Simulation summary

compound, system, theory, remark, initial-state In 1s core-level binding energy shift relative to the In average in the defect-free film [eV], "initial-state contribution to the In 1s binding energy shift, referenced to the same atom with no defect present [eV]"
amorphous In-Zn oxide (In:Zn = 1:1), "In atom (bonded to 6 O; 3.33 Å from the defect) at interstitial H (charge -1; as a hydroxyl; nearest metals Zn at 2.7 Å, In at 2.7 Å, In at 2.8 Å, Zn at 2.8 Å and In at 3.0 Å)", DFT (r2SCAN), "not checked against measurements; a learned potential made the glass; it may ionize in a larger cell; metals trap two of the electrons, and in HSE06 such forms are almost never as stable as charge +1; includes a lasting rearrangement of the glass; without the cell's charged background, about 0.2 eV higher per unit of positive charge; with the core hole its sign may differ", -0.08, 0.13
amorphous In-Zn-O with In:Zn = 2:1, "In atom (bonded to 5 O; to 6 O without the defect; 2.10 Å from the defect) at an O vacancy holding one H (charge -1; as H on metal; the missing O was bonded to 3 In; nearest metals In at 1.5 Å, In at 2.1 Å, In at 2.4 Å, Zn at 2.4 Å and In at 3.6 Å)", DFT (r2SCAN), "not checked against measurements; a learned potential made the glass; it may ionize in a larger cell; metals trap two of the electrons, and in HSE06 such forms are almost never as stable as charge +1; includes a lasting rearrangement of the glass; without the cell's charged background, about 0.2 eV higher per unit of positive charge; with the core hole its sign may differ", 0.28, 0.41
amorphous oxide with a metal composition of In:Ga:Zn = 3:1:2, "In atom (bonded to 6 O; 3.43 Å from the defect) at interstitial H (charge -1; as H on metal; nearest metals Zn at 1.7 Å, In at 1.9 Å, Ga at 2.4 Å, Zn at 3.2 Å and In at 3.3 Å)", DFT (r2SCAN), "not checked against measurements; a learned potential made the glass; usually not the lowest form at this charge; without the cell's charged background, about 0.2 eV higher per unit of positive charge; with the core hole its sign may differ", 0.13, -0.09
amorphous In-Zn-O with In:Zn = 5:1, "In atom (bonded to 6 O; 3.09 Å from the defect) at interstitial H (charge +1; as a hydroxyl; nearest metals In at 2.5 Å, In at 2.7 Å, In at 2.8 Å, In at 2.8 Å and In at 2.9 Å)", DFT (r2SCAN), "not checked against measurements; a learned potential made the glass; without the cell's charged background, about 0.2 eV higher per unit of positive charge; with the core hole its sign may differ", -0.47, 0.00
amorphous InGaZnO4 generated with a cooling rate of 270 K/ps, "In atom (bonded to 5 O; to 6 O without the defect; 2.58 Å from the defect) at an O vacancy (charge +2; the missing O was bonded to 1 In and 3 Zn; nearest metals Zn at 1.9 Å, Zn at 2.1 Å, In at 2.6 Å, Zn at 2.9 Å and Ga at 3.3 Å)", DFT (r2SCAN), "not checked against measurements; a learned potential made the glass; includes a lasting rearrangement of the glass; without the cell's charged background, about 0.2 eV higher per unit of positive charge; with the core hole its sign may differ", -0.27, 0.10
amorphous oxide with a metal composition of In:Ga:Zn = 2:1:1, "In atom (bonded to 5 O; 3.42 Å from the defect) at interstitial H (charge +1; as a hydroxyl; nearest metals Ga at 2.5 Å, In at 2.6 Å, In at 2.6 Å, Zn at 2.8 Å and In at 2.9 Å)", DFT (r2SCAN), "not checked against measurements; a learned potential made the glass; without the cell's charged background, about 0.2 eV higher per unit of positive charge; with the core hole its sign may differ", 0.26, 0.23
amorphous oxide with a metal composition of In:Ga:Zn = 4:1:1, "In atom (bonded to 6 O; 3.95 Å from the defect) at interstitial H (charge -1; as H on metal; nearest metals Zn at 1.7 Å, In at 2.1 Å, Ga at 2.2 Å, In at 3.2 Å and In at 3.7 Å)", DFT (r2SCAN), "not checked against measurements; a learned potential made the glass; usually not the lowest form at this charge; includes a lasting rearrangement of the glass; without the cell's charged background, about 0.2 eV higher per unit of positive charge; with the core hole its sign may differ", -0.17, 0.02
amorphous In2O3, "In atom (neighbours O at 2.07, 2.10, 2.13 and 2.22 Å; H at 1.94 Å; nearest metal In at 3.30 Å; 1.94 Å from the defect) at an O vacancy holding two H (charge +2; as one H on metal and a hydroxyl; the missing O was bonded to 4 In; nearest metals In at 2.0 Å, In at 2.1 Å, In at 2.7 Å, In at 2.8 Å and In at 3.8 Å)", DFT (r2SCAN), "not checked against measurements; a learned potential made the glass; without the cell's charged background, about 0.2 eV higher per unit of positive charge; with the core hole its sign may differ", 0.65, 0.74
amorphous In-Zn-O with In:Zn = 1:3, "In atom (bonded to 5 O; 3.28 Å from the defect) at an O vacancy holding two H (charge +2; as one H on metal and a hydroxyl; the missing O was bonded to 3 In and 1 Zn; nearest metals Zn at 2.1 Å, In at 2.1 Å, In at 2.2 Å, In at 2.7 Å and Zn at 2.8 Å)", DFT (r2SCAN), "not checked against measurements; a learned potential made the glass; without the cell's charged background, about 0.2 eV higher per unit of positive charge; with the core hole its sign may differ", 0.27, -0.05
amorphous In-Ga-O with In:Ga = 1:1, "In atom (bonded to 5 O and 1 H; to 5 O without the defect; 1.98 Å from the defect) at interstitial H (charge -1; as H on metal; nearest metals In at 1.7 Å, In at 2.0 Å, Ga at 3.2 Å, Ga at 3.5 Å and In at 3.5 Å)", DFT (r2SCAN), "not checked against measurements; a learned potential made the glass; usually not the lowest form at this charge; includes a lasting rearrangement of the glass; without the cell's charged background, about 0.2 eV higher per unit of positive charge; with the core hole its sign may differ", -0.08, 0.40
amorphous oxide with a metal composition of In:Ga:Zn = 5:1:6, "In atom (bonded to 6 O; 3.47 Å from the defect) at an O vacancy (charge +2; the missing O was bonded to 2 In and 1 Zn; nearest metals Zn at 2.1 Å, In at 2.4 Å, In at 2.4 Å, Zn at 3.0 Å and In at 3.3 Å)", DFT (r2SCAN), "not checked against measurements; a learned potential made the glass; includes a lasting rearrangement of the glass; without the cell's charged background, about 0.2 eV higher per unit of positive charge; with the core hole its sign may differ", 0.04, 0.17
amorphous In-Ga oxide (In:Ga = 3:1), "In atom (neighbours O at 2.10, 2.10, 2.12, 2.17 and 2.21 Å; nearest metal In at 3.17 Å; 2.52 Å from the defect) at an O vacancy (charge +2; the missing O was bonded to 3 In and 1 Ga; nearest metals Ga at 1.9 Å, In at 2.3 Å, In at 2.5 Å, In at 2.5 Å and In at 3.4 Å)", DFT (r2SCAN), "not checked against measurements; a learned potential made the glass; includes a lasting rearrangement of the glass; without the cell's charged background, about 0.2 eV higher per unit of positive charge; with the core hole its sign may differ", 0.23, 0.62
amorphous oxide with a metal composition of In:Ga:Zn = 2:3:1, "In atom (bonded to 6 O; 2.73 Å from the defect) at interstitial H (charge +1; as a hydroxyl; nearest metals Ga at 2.4 Å, Ga at 2.7 Å, In at 2.7 Å, Zn at 2.8 Å and Ga at 2.9 Å)", DFT (r2SCAN), "not checked against measurements; a learned potential made the glass; without the cell's charged background, about 0.2 eV higher per unit of positive charge; with the core hole its sign may differ", 0.29, 0.25
amorphous In-Ga-O with In:Ga = 2:1, "In atom (neighbours O at 2.05, 2.17, 2.19, 2.21 and 2.37 Å; H at 1.89 Å; nearest metal Ga at 3.11 Å; 1.89 Å from the defect) at an O vacancy holding two H (charge +2; as one H on metal and a hydroxyl; the missing O was bonded to 3 In and 1 Ga; nearest metals In at 2.1 Å, Ga at 2.1 Å, In at 2.4 Å, In at 2.6 Å and In at 3.3 Å)", DFT (r2SCAN), "not checked against measurements; a learned potential made the glass; without the cell's charged background, about 0.2 eV higher per unit of positive charge; with the core hole its sign may differ", 0.25, 0.51
amorphous In-Ga-Zn oxide (In:Ga:Zn = 4:2:3), "In atom (bonded to 6 O; 3.92 Å from the defect) at interstitial H (charge +1; as a hydroxyl; nearest metals In at 2.6 Å, In at 2.7 Å, Zn at 2.9 Å, In at 3.2 Å and In at 3.3 Å)", DFT (r2SCAN), "not checked against measurements; a learned potential made the glass; without the cell's charged background, about 0.2 eV higher per unit of positive charge; with the core hole its sign may differ", -0.01, -0.01
amorphous In-Ga-Zn oxide (In:Ga:Zn = 3:1:1), "In atom (bonded to 6 O; 3.87 Å from the defect) at interstitial H (charge -1; as a hydroxyl; nearest metals In at 2.6 Å, In at 2.6 Å, In at 3.2 Å, Ga at 3.3 Å and Zn at 3.7 Å)", DFT (r2SCAN), "not checked against measurements; a learned potential made the glass; metals trap two of the electrons, and in HSE06 such forms are almost never as stable as charge +1; without the cell's charged background, about 0.2 eV higher per unit of positive charge; with the core hole its sign may differ", -0.15, -0.26